1. GaAlAs2 (space group Cc): PBEsol density ρ 4.452 g/cm3, mean nearest-neighbor separation 2.458 angstrom, unit-cell parameter a 8.019 angstrom, unit-cell edge length b 13.89 angstrom, cell parameter along the c axis 7.723 angstrom, cell angle beta (conventional cell) 121.2 degrees
2. YScSi2O7 (space group C2): PBEsol density ρ 3.759 g/cm3, mean nearest-neighbor separation 1.731 angstrom, unit-cell parameter a 6.689 angstrom, unit-cell edge length b 8.674 angstrom, cell parameter along the c axis 4.695 angstrom, cell angle beta (conventional cell) 101.6 degrees
3. K3MoI6 (space group Fm-3m): r2SCAN density ρ 3.572 g/cm3, mean nearest-neighbor separation 3.157 angstrom, unit-cell parameter a 12.19 angstrom, I-site bond distance averaged over the first neighbor shell 2.806 angstrom
4. GaB2As2P (space group Amm2): r²SCAN+rVV10 density ρ 3.768 g/cm3, mean nearest-neighbor separation 1.974 angstrom, unit-cell parameter a 7.423 angstrom, unit-cell edge length b 3.474 angstrom, cell parameter along the c axis 18.60 angstrom, As-site bond distance averaged over the first neighbor shell 1.962 angstrom
5. TaNb2MoC3 (space group R3m): PBE density ρ 9.716 g/cm3, mean nearest-neighbor separation 2.175 angstrom, unit-cell parameter a 3.132 angstrom, cell parameter along the c axis 30.11 angstrom, avg. NN distance at the Mo site (3 neighbors) 2.106 angstrom
6. Ga2TeSe (space group P-6m2), P-6m2 order with 35% unlike pairs: PBE+D3(BJ) density ρ 5.301 g/cm3, mean nearest-neighbor separation 2.513 angstrom, unit-cell parameter a 3.939 angstrom, cell parameter along the c axis 32.27 angstrom
7. SnSiC2 (space group P3m1), P3m1 order with 38% unlike pairs: PBE density ρ 5.306 g/cm3, mean nearest-neighbor separation 1.974 angstrom, unit-cell parameter a 3.345 angstrom, cell parameter along the c axis 22.07 angstrom
8. SbGaN2 (space group R3m): PBE density ρ 5.320 g/cm3, mean nearest-neighbor separation 2.030 angstrom, unit-cell parameter a 3.257 angstrom, cell parameter along the c axis 22.37 angstrom, avg. NN distance at the Sb site (4 neighbors) 2.439 angstrom
9. Pb3Se2Te (space group C2/m), Immm order: r2SCAN density ρ 8.021 g/cm3, mean nearest-neighbor separation 3.099 angstrom
10. rock-salt indium(III) nitride (space group Fm-3m): PBEsol density ρ 8.560 g/cm3, mean nearest-neighbor separation 2.321 angstrom, unit-cell parameter a 4.641 angstrom, minimum nearest-neighbour distance for In 2.321 angstrom [experimental value: InN (wurtzite, P63mc): density 6810 kg/m³ (300 K)]
11. CrPtAs (space group P-62m): PBE density ρ 11.18 g/cm3, mean nearest-neighbor separation 2.519 angstrom, unit-cell parameter a 6.756 angstrom, cell parameter along the c axis 3.629 angstrom, avg. NN distance at the Pt site (4 neighbors) 2.537 angstrom
12. LaCrGe3 (space group P63/mmc), spins alternating (10-10) planes: PBE density ρ 7.050 g/cm3, mean nearest-neighbor separation 2.635 angstrom